Computed values

gaseous AlMe2(NEtMe), name: (ethylmethylamido)dimethylaluminium
functional: binary-encounter-Bethe (BEB) theory on Hartree-Fock orbitals with an ωB97M-V threshold
remark: not checked against measurements
Maxwell-averaged electron ionisation rate coefficient ⟨σv⟩ at Te = 2 eV: 5.8e-16 m³/s
Maxwell-averaged electron ionisation rate coefficient ⟨σv⟩ at Te = 3 eV: 4.1e-15 m³/s
Maxwell-averaged electron ionisation rate coefficient ⟨σv⟩ at Te = 5 eV: 2.6e-14 m³/s
Maxwell-averaged electron ionisation rate coefficient ⟨σv⟩ at Te = 10 eV: 1.3e-13 m³/s